compound	symmetry	theory	remark	mixing enthalpy with respect to Cmcm SrY2O4 and Cmcm CaY2O4 [meV per atom]
SrCaY4O8	Amm2	DFT-HSE06	doubtful: it includes the strain energy of another functional's geometry	1.426